According to PET-OMat-S (machine-learned potential), HfTiV2O8 (Imm2) (+0.8% biaxial strain in the (001) plane) has a volume of 11.1 Å3/atom.
According to PBE, IrTbSi<sub>2</sub> (Immm, #71) (uniaxial strain ∥ [100]: -1%) has a magnetization M of 1.50 Bohr magnetons per atom.
According to r2SCAN+rVV10, CdPbSe<sub>2</sub> (Cm, #8) (cell parameters taken from PbCdS<sub>2</sub>) has a hole effective mass (harmonic mean over directions) of 0.673 m0.
At the r2SCAN level, Ag4Na4SeSTe2 (I4mm, no. 107) (under biaxial strain of +3.6% in the (001) plane) shows a perpendicular strain ε<sub>⊥</sub> along the (001) normal of -3.197 %.